Simulation summary

silicon (100) surface in the 2×1 reconstruction with one chlorine atom at each end of every dimer, etch step (*O)(*Si)(*SiCl)SiCl + HCl(g) → (*Si)(*SiCl)SiCl2···*OH (HCl adding across the Si-O back bond; O inserted in one of its back bonds), computational cell spanning 1.18 nm² in the surface plane
functional: r2SCAN+rVV10
zero-point energy correction to the barrier relative to the adsorbed reactant: 0.08 eV
zero-point correction to the barrier measured from the separated reactants: 0.10 eV
vibrational zero-point correction to ΔE_ads of the unreacted molecule: 0.02 eV
ZPE correction to the reaction energy (separated reactants → product): 0.13 eV

α-cristobalite SiO2(101) with 4.9 single silanols per nm², reaction O-SiMe2(NMe2)* + NH2 → O-SiMe2(NMeCH2)* + NH3 (hydrogen abstraction by a radical; following O-H* + SiMe2(NMe2)2 → O-SiMe2(NMe2)* + HNMe2; the grafted Si is bonded to one O of the surface), 1.63 nm² cell
functional: r2SCAN+rVV10
ZPE correction to the activation barrier, relative to the adsorbed state: -0.07 eV
difference in zero-point energy between the transition state and the separated reactants: -0.02 eV
zero-point vibrational contribution to ΔE_ads in the pre-reaction state: 0.05 eV
ΔE_ZPE of the overall reaction, from separated reactants to separated products: 0.03 eV

Au(111) with 5.2 Cl per nm² on its terrace, etch step *AuCl2 + *Cl → AuCl3(g) (the Au is an adatom, and takes Cl from the terrace), 1.16 nm² cell
functional: r2SCAN+rVV10
remark: the saddle may be that of another motion
change in zero-point energy from initial state to transition state: -0.01 eV

Si0.5Ge0.5(100)-(2×1), with one H on each dimer atom, etch step (*Ge)2(*SiH)Ge(OH) + H2O(g) → (*Ge)2Ge(OH)2 + *SiH2 (H2O breaking the Ge-Si dimer bond), simulation cell with a 1.22 nm² cross-section parallel to the surface
functional: r2SCAN+rVV10
remark: one random arrangement of the alloy
ZPE correction to the activation energy from the adsorbed state: -0.03 eV
ΔZPE‡ (separated reactants → TS): 0.05 eV
change in zero-point energy on adsorption, before reaction: 0.08 eV
zero-point energy correction to the reaction energy, from separated reactants to product: 0.00 eV

Re(0001) with 1.0 Br per nm² on its terrace, etch step *ReBr + *Br → ReBr2(g) (the Re is an adatom, and takes Br from the terrace), 1.05 nm² cell
functional: r2SCAN+rVV10
change in zero-point energy from initial state to transition state: -0.01 eV

β-Si3N4(0001) with 6.0 NH2 and 6.0 NH per nm², etch step (*N)2TiF2 + H2O(g) → (*N)TiF2(OH) + *NH (H2O breaking the Ti-N back bond; once the site has reacted with 1 HF; Ti in place of the reacting Si atom; the site also has a dative bond to *NH2), 1.50 nm² cell
functional: r2SCAN+rVV10
zero-point energy correction to the barrier relative to the adsorbed reactant: -0.08 eV
zero-point correction to the barrier measured from the separated reactants: 0.00 eV
vibrational zero-point correction to ΔE_ads of the unreacted molecule: 0.08 eV
ZPE correction to the reaction energy (separated reactants → product): 0.12 eV

bare InP(110), reaction PH2C(CH3)3(g) → PHC(CH3)3* + H* (dissociative adsorption; PHC(CH3)3 goes to the In atom and H to the P atom) at two bonded surface atoms (bare In and bare P), calculated in a cell of 1.47 square nanometers
functional: r2SCAN+rVV10
ZPE correction to the activation energy relative to the adsorbed state: -0.12 eV
zero-point vibrational energy (ZPVE) correction to the transition state energy with respect to the isolated reactants: -0.10 eV
ΔZPE_ads (pre-reaction state): 0.02 eV
zero-point correction to the reaction energy (from the separated reactants to the product): -0.01 eV

germanium (100) surface in the 2×1 reconstruction with one hydrogen atom at each end of every dimer, etch step (*Ge)2(*GeH)GeH + H2O(g) + H2O(g) → (*Ge)2GeH(OH) + *GeH2 + H2O(g) (H2O breaking the Ge-Ge dimer bond, with a second H2O as the proton's relay), computational cell spanning 1.28 nm² in the surface plane
functional: r2SCAN+rVV10
zero-point energy correction to the barrier relative to the adsorbed reactant: 0.02 eV
zero-point correction to the barrier measured from the separated reactants: 0.15 eV
ΔE_ZPE (coadsorption of both molecules, before reaction): 0.13 eV
ZPE contribution to the overall reaction energy (reactants and products both separated): -0.02 eV

clean (010)-oriented α-MoO3 slab, ligand transfer O* + CF4 → O-CF3* + F*, which hands F to a top Mo atom (originally bonded to 6 O), simulation cell with a 1.29 nm² cross-section parallel to the surface
functional: r2SCAN+rVV10
remark: the slab may be too thin
ZPE correction to the activation energy from the adsorbed state: -0.02 eV
ΔZPE‡ (separated reactants → TS): -0.01 eV
change in zero-point energy on adsorption, before reaction: 0.02 eV
zero-point energy correction to the reaction energy, from separated reactants to product: 0.03 eV

bare TiN(100) surface, reaction SiMe3Cl → SiMe3* + Cl* (dissociative adsorption), cell cross-section 1.16 nm² parallel to the surface
functional: r2SCAN+rVV10
remark: its electronic state is in doubt
ZPE correction to the activation barrier, relative to the adsorbed state: -0.04 eV
difference in zero-point energy between the transition state and the separated reactants: -0.04 eV
zero-point vibrational contribution to ΔE_ads in the pre-reaction state: 0.00 eV

bare (100) surface of MgO, etch step CHF3(g) → CHF2 (on 1 Mg and 1 O) + F (on 1 Mg) (CHF3 breaking its C-F bond), computational cell spanning 1.41 nm² in the surface plane
functional: r2SCAN+rVV10
zero-point energy correction to the barrier relative to the adsorbed reactant: -0.07 eV
zero-point correction to the barrier measured from the separated reactants: -0.04 eV
vibrational zero-point correction to ΔE_ads of the unreacted molecule: 0.02 eV
ZPE correction to the reaction energy (separated reactants → product): 0.02 eV

fluorinated monoclinic ZrO2(-111) surface at a F coverage of 18.0 nm⁻², ligand transfer F* + AlCl(CH3)2 → Cl* + AlF(CH3)2, which hands Cl to a top Zr atom (originally bonded to 5 F and 3 O), simulation cell with a 1.33 nm² cross-section parallel to the surface
functional: r2SCAN+rVV10
remark: the starting site has a lower form; the surface is metastable, as it has a lower form
ZPE correction to the activation energy from the adsorbed state: -0.02 eV
ΔZPE‡ (separated reactants → TS): 0.04 eV
change in zero-point energy on adsorption, before reaction: 0.06 eV

fluorine-passivated α-Al2O3(0001) with 10.2 fluorine atoms per nm², ligand transfer F* + SiCl2(CH3)2 → Cl* + SiFCl(CH3)2, which hands Cl to a top Al atom (originally bonded to 2 O and 2 F), simulation cell with a 1.37 nm² cross-section parallel to the surface
functional: r2SCAN+rVV10
remark: the starting site has a lower form
ZPE correction to the activation energy from the adsorbed state: 0.00 eV
ΔZPE‡ (separated reactants → TS): 0.02 eV
change in zero-point energy on adsorption, before reaction: 0.02 eV
zero-point contribution to the reaction energy with reactants and products both at infinite separation: 0.00 eV

hydroxylated β-Ga2O3 substrate, (010) face, OH site density 5.8 nm^-2 (terminal) and 5.8 nm^-2 (bridging), reaction O-H* + SnMe(NMe2)3 → O-SnMe(NMe2)2* + HNMe2 (first ligand exchange), cell cross-section 1.37 nm² parallel to the surface
functional: r2SCAN+rVV10
ZPE correction to the activation barrier, relative to the adsorbed state: -0.06 eV
difference in zero-point energy between the transition state and the separated reactants: -0.05 eV
zero-point vibrational contribution to ΔE_ads in the pre-reaction state: 0.00 eV
ΔE_ZPE of the overall reaction, from separated reactants to separated products: 0.03 eV

otherwise clean AlN(10-10), reaction NH2* → NH* + H* (decomposition of an adsorbed fragment; the group's H moves to a surface N atom that is three or more bonds from its site, and its N atom bonds to a surface Al atom that is two bonds from its site) at two bonded surface atoms (Al-NH2 and N-H), 1.23 nm² cell
functional: r2SCAN+rVV10
zero-point correction to the activation barrier (from an intermediate): -0.15 eV

adsorbate-free W(110), reaction BCl3 → BCl2* + Cl* (dissociative adsorption), cell cross-section 1.13 nm² parallel to the surface
functional: r2SCAN+rVV10
ZPE correction to the activation barrier, relative to the adsorbed state: -0.03 eV
difference in zero-point energy between the transition state and the separated reactants: -0.04 eV
zero-point vibrational contribution to ΔE_ads in the pre-reaction state: -0.01 eV
zero-point energy correction to the reaction energy from the separated reactants to the product: -0.03 eV